Sn4ZrS2Se8 (Cm, no. 8), two-dimensional crystal, 1 layer by HSE06+D3(BJ) (remark: doubtful: it includes the strain energy of another functional's geometry) => formation energy -0.5 eV/atom
ordered AlP0.5As0.5 (100) surface (Pmn2_1, no. 31), 5.9 Å film by DFT-PBEsol => electron affinity 4.5 eV
ordered Cd0.25Hg0.25Zn0.5Se (P1, no. 1), indium on the zinc site (site 2 of 2), 1 in 8 by r2SCAN+rVV10+SOC (remark: doubtful: it includes the strain energy of another functional's geometry) => substitution energy 1.0 eV
ZnCa2NAs (100) surface (P2_1/m, no. 11), 12.7 Å film by DFT (r2SCAN) => surface energy 0.8 J/m2
intermetallic Hf2Ni (I4/mcm, no. 140) by MS-PBEl => theoretical band gap 0.0 eV [experimental value: band gap = 0 eV (C16, a metal, no gap)]
YZrAs (I4/mmm), (100) surface, 8.1 Å film by PET-OMAD-S (machine-learned potential) => surface energy 1.4 J/m2
BaLaAl2Ge2 (P-3m1) by DFT (r2SCAN) => lattice constant a 4.290 Å, lattice constant c 9.766 Å
YNi3Cu2 (P6/mmm), Co substituting for Cu, 1 in 12 by DFT (r2SCAN) => lattice constant a 4.909 Å, lattice constant c 3.919 Å, mean distance from the doped site to its 6 nearest neighbours 2.396 Å, change in volume per atom -0.069 %
nickel zirconium phosphide NiZrP2 (P4/nmm, no. 129), boron on the phosphorus site (8-fold site), 1 in 16 by DFT-PBEsol => substitution energy 1.7 eV
intermetallic Yb3Co (100) surface (Pnma, no. 62), 7.1 Å film by hybrid DFT (HSE06) => theoretical band gap 0.0 eV
B2 nickel monoaluminide, hafnium on the aluminum site, 6.25% Hf by rev-vdW-DF2 => density of states within about 0.4 eV of the Fermi level 0.433 states/eV per atom
intermetallic TiCoNiGa (F-43m, no. 216) by DFT-PBEsol => volume 12 Å³/atom
vanadium palladium nickel germanide VPd2NiGe2 (P2_1/m, no. 11), (100) facet, 6.2 Å film by DFT (r2SCAN) => work function 4.6 eV
Pd8AuIn2 (Immm) by PET-OMat-S (machine-learned potential) => volume 17 Å³/atom
intermetallic Pt3Au2Cu4 (C2/m, no. 12), neutral platinum on the copper site (next to 3 Au, 3 Cu and 6 Pt), 36-atom cell by r2SCAN+SOC => density of states within about 0.4 eV of the Fermi level 0.470 states/eV per atom
TaCo2Al (Fm-3m), As substituting for Al, 1 in 8 by r2SCAN+rVV10 => density of states within about 0.4 eV of the Fermi level 0.150 states/eV per atom, spin polarisation near the Fermi level 95.90 %, net spin moment of the cell 18 μB, largest spin moment on one atom 1.261 μB